Crystal	Space group	System	Method	Theoretical band gap [eV]
Au3Ag4Co2In3	P3m1	-	HSE06 hybrid DFT	0.00
MgMn2Hg2Te5	Imm2	on the lattice of MgCd2Hg2Te5	HSE06 hybrid DFT	1.01
RhRu7	Fm-3m	-	HSE06 hybrid DFT	0.00
LaMnAl6	P4/mmm	spins alternating (110) planes	HSE06 hybrid DFT	0.00